Simulation summary

optB88-vdW//r2SCAN+rVV10 gives the reaction Ru(PhEt)(Et-chd) → C16H21Ru* + H* (by C-H scission; Ru(PhEt)(Et-chd) = (1-ethyl-1,4-cyclohexadiene)(ethylbenzene)ruthenium) on Cu2O(100) with 5.6 bridging OH/nm² (model of native copper oxide) (slab cell with a surface area of 1.43 nm²) (remark: not checked against measurements) a ΔE, separated reactants → adsorbed products of 0.16 eV.

HSE06 on r2SCAN geometries gives an In atom (neighbours O at 2.13, 2.24, 2.24, 2.24 and 2.36 Å; H at 1.78 Å; nearest metal In at 3.16 Å; 1.78 Å from the defect) at an O vacancy holding two H (charge 0; as two H on metals; the missing O was bonded to 4 In; nearest metals In at 1.8 Å, In at 2.4 Å, In at 2.5 Å, In at 3.1 Å and In at 3.7 Å) in In2O3 (amorphous) (remark: such values missed their lab check, which had only other elements; a learned potential made the glass) a ¹¹⁵In nuclear quadrupole coupling constant (C_Q) of -281 MHz and an asymmetry parameter η of the electric field gradient tensor of 0.50.